Computed values

Task: estimate the r2SCAN+rVV10 result for delta-NiIn (Pm-3m).
Answer: net magnetization 0.00 μB/atom

Q: What does r2SCAN+rVV10 give for orthorhombic LaNiSnH (Pnma)?
A: The mean atomic volume is 17.3 Å³ per atom.

Task: estimate the r2SCAN meta-GGA result for a (11-20) slab of hexagonal RaPtP (P-6m2).
Answer: surface energy σ 0.64 J m⁻²

Q: What does r2SCAN meta-GGA give for a (1 0 1) slab of tetragonal LiTaN2 (I41/amd)?
A: The surface energy σ is 0.91 J m⁻².

Q: What does r2SCAN meta-GGA give for B2 FeRh (Pm-3m)?
A: The highest magnetic moment on any atom is 3.43 μB, the magnetization is 1.92 T, the unsigned degree of spin polarisation at EF is 82 % and the energy advantage of parallel spin alignment over the best alternative arrangement is 28 meV per magnetic atom.
When FeRh (Pm-3m) is measured, the ordered moment is 3.17 μB (CsCl type, for Fe, ferromagnetic state above 320 K, near-equiatomic) and the saturation moment per atom is 1.85 μB (CsCl-type, polycrystal, 52.0 at.% Rh; high-temperature ferromagnetic phase, extrapolated to 0 K, magnetization).

Q: What does r2SCAN+rVV10 give for orthorhombic Y2GaTaO7 (Imma)?
A: The mass per unit volume is 6.83 g/cm3, the energy above the convex hull of competing phases is 54 meV per atom and the E_coh per atom is 6.96 eV per atom.

Q: What does r2SCAN meta-GGA give for rhombohedral Ca2BiI (R-3m)?
A: The calculated energy band gap is 1.39 eV.

Task: estimate the r2SCAN (on a learned potential's structures, which DFT didn't relax again where its forces were small, with any size correction from that potential's own relaxations) result for orthorhombic NaCN2H (Pbcm).
Answer: sodium vacancy migration energy for three-dimensional diffusion 0.96 eV

Q: What does VASP (PBEsol) give for WSe2, doped with 10^20.6 cm⁻³ Nb, grown at 1100 °C with anion share 0.75?
A: The log10 p (cm^-3) is 20.60, the acceptor binding energy is 0.0789 eV, the decimal logarithm of the solubility in atoms per cubic centimetre is 21.22 and the chemical-potential supersaturation is -0.436 eV.

Task: estimate the r2SCAN+rVV10 result for the (101) surface of chalcopyrite ZnSiP2 (I-42d).
Answer: ionization energy (IE) calculated with a semilocal XC functional 5.20 eV and electron affinity at the semilocal level 3.71 eV

Task: estimate the r2SCAN meta-GGA result for monoclinic Li7Mg2Ga7O16 (Pc).
Answer: formation enthalpy -2.29 eV per atom

Q: What does vdW-DF-cx give for trigonal PbAcI (P-3m1)?
A: The formation enthalpy is -0.85 eV per atom.

Task: estimate the r2SCAN+rVV10 result for tetragonal CsMgPt5P2 (P4/mmm).
Answer: net magnetization 0.00 μB/atom

Task: estimate the PET-MAD, harmonic (on a structure that the potential relaxed and DFT didn't) result for monoclinic K2Cu9S6 (Cm) (element: Cu).
Answer: wavenumber of the lowest-lying q = 0 optical phonon computed with an ML potential (negative for an unstable mode) 23 1/cm, highest Γ-point phonon frequency without LO-TO splitting (machine-learning potential) 321 1/cm, lowest phonon frequency at cell-doubling wavevectors from a machine-learning potential (negative if imaginary) -20 1/cm, most negative phonon frequency (MLIP, 0 if no imaginary modes) -20 1/cm and MLIP maximum phonon frequency 328 1/cm

Task: estimate the band-to-band tunnelling in the simulated diode, from HSE06-matched PBE bands result for AlGaP2 (1.15 µm, 1e15 cm⁻³ doping) (remark: an upper limit).
Answer: common logarithm of the tunnelling current at the onset of breakdown -20 A/cm²

Task: estimate the r2SCAN meta-GGA result for orthorhombic LaIrSi2 (Cmcm).
Answer: mass per unit volume 8.26 g/cm3, energy above the convex hull of competing phases -5 meV per atom, E_coh per atom 6.11 eV per atom and density of states at the Fermi level 0.46 per eV per atom